DFT results

Crystal, Space group, Functional, Remark, Result
ZrTaMn2, P4/mmm, r2SCAN, -, unscreened plasma energy of free electrons 5.43 eV; least unscreened plasma energy over polarisations 5.36 eV; lowest plasmon 20.15 eV; sunlight absorbed by an opaque piece 44 %; daylight through a 10 nm film 14 %; width of hyperbolic range 0.00 eV
Ni8PtSi4B2, I-42m, r2SCAN, -, permittivity at 633 nm (ε1) 3.4; permittivity at 633 nm (ε2) 22
Sr2Ca3Ag4, P21/c, r2SCAN, -, mean Bader charge (Sr) 1.30 e; mean Bader charge (Ca) 1.30 e; mean Bader charge (Ag) -1.62 e
Nb2W3Mo2, R-3m, r2SCAN, -, bulk modulus 265 GPa
Cu3InTe4, P-4m2, r2SCAN+rVV10, "metallic, and in good metals electrons carry most of the heat", bulk over shear modulus 4.01; longitudinal sound speed 3.52 km/s; transverse sound speed 1.52 km/s; mean sound speed 1.72 km/s; Debye temperature 170 K; minimum lattice thermal conductivity 0.40 W/(m K)
YbFe2P2, I4/mmm, r2SCAN, -, mean interband ε2 from 800 to 2500 nm 27
MnRu3Al2, Cmmm, r2SCAN, -, interband ε2 (0.5 eV) 45; interband ε2 (0.75 eV) 49; interband ε2 (1 eV) 41; interband ε2 (1.25 eV) 45; interband ε2 (1.5 eV) 22; interband ε2 (2 eV) 16
MgFe4Sn6, I-42m, r2SCAN, -, "sizes of spin moments (with spin-orbit coupling, Fe) 2.28 μB"
Li6BiSb, R-3m, r2SCAN shifted to the HSE06 gap, -, refractive index at long wavelengths 3.12; electronic permittivity 9.72; refractive index at 589 nm 3.74; birefringence at long wavelengths 0.002; birefringence at 589 nm 0.028; onset of direct absorption at 1 per μm 2.21 eV
NaLa2PaSe6, R3, HSE06, -, calculated least direct gap 2.91 eV; calculated band gap with spin-orbit coupling 2.71 eV; calculated least direct gap with spin-orbit coupling 2.75 eV
La, P6/mmm, r2SCAN, -, interband ε2 (0.5 eV) 84; interband ε2 (0.75 eV) 69; interband ε2 (1 eV) 55; interband ε2 (1.25 eV) 42; interband ε2 (1.5 eV) 29; interband ε2 (2 eV) 24
K3Cu2O4, Cmcm, HSE06, -, calculated band gap 2.14 eV
CsTl2MnBr6, P21/c, r2SCAN+U+rVV10, -, "electrons per atom (filled shells, Cs 5p) 6.0; band centre from the valence band top (filled shells, Cs 5p) -7.38 eV; electrons per atom (filled shells, Tl 6s) 1.9; band centre from the valence band top (filled shells, Tl 6s) -3.60 eV; electrons per atom (filled shells, Tl 6p) 0.9; electrons per atom (filled shells, Mn 3d) 5.1"
Rb3BaMn2F9, P-3m1, r2SCAN+U, -, electron mass (in the ab plane) 0.56 m_e; electron mass (along c) 0.59 m_e
Sc6NbTe2, P-62m, r2SCAN, -, interband ε2 (0.5 eV) 39; interband ε2 (0.75 eV) 42; interband ε2 (1 eV) 25; interband ε2 (1.25 eV) 23; interband ε2 (1.5 eV) 27; interband ε2 (2 eV) 19
NaCaCeCl6, P-31c, r2SCAN+U shifted to the HSE06 gap, -, refractive index at long wavelengths 1.60; electronic permittivity 2.55; refractive index at 589 nm 1.61; birefringence at long wavelengths 0.028; birefringence at 589 nm 0.029; Abbe number 60
LaY5In3, P63/mcm, r2SCAN, -, elastic constant (C11) 94.2 GPa; elastic constant (C12) 50.5 GPa; elastic constant (C13) 24.2 GPa; elastic constant (C33) 95.2 GPa; elastic constant (C44) 37.1 GPa
Li4Ba2SrAs4, Immm, r2SCAN shifted to the HSE06 gap, -, refractive index at 589 nm (along a) 3.13; refractive index at 589 nm (along b) 3.18; refractive index at 589 nm (along c) 3.11
Rb5NbO4F2, Amm2, r2SCAN shifted to the HSE06 gap, -, onset of direct absorption at 1 per μm 5.83 eV; calculated onset above band gap 0.64 eV; onset of direct absorption at 10 per μm 6.95 eV; direct absorption at 589 nm 0.00 per μm; efficiency of an ideal solar cell 0.5 μm thick by direct absorption 0.0 %
Y3Pd2Ga, P4/mmm, r2SCAN, -, nearest neighbours (Y–Pd) 3.01 Å; nearest neighbours (Y–Ga) 3.09 Å
LiAgPbBr4, Imma, r2SCAN+rVV10, -, mean Bader charge (Li) 0.92 e; mean Bader charge (Ag) 0.51 e; mean Bader charge (Pb) 1.18 e; mean Bader charge (Br) -0.65 e
C12H28B10Si2, C2/m, HSE06, -, calculated band gap 5.41 eV
Mn2CoNi, P4/mmm, r2SCAN, -, unscreened plasma energy of free electrons 4.03 eV; least unscreened plasma energy over polarisations 3.92 eV; lowest plasmon 15.28 eV; sunlight absorbed by an opaque piece 46 %; daylight through a 10 nm film 26 %; width of hyperbolic range 0.00 eV
YCoCuGe2, I-4m2, r2SCAN, -, width of hyperbolic range 0.00 eV; mean interband ε2 from 800 to 2500 nm 24